Task: estimate the PBE+D3(BJ) result for monoclinic MgSn3Zn2O6 (Pm) (biaxially strained by -0.5% in the (001) plane).
Answer: mean atomic volume 15.6 Å3/atom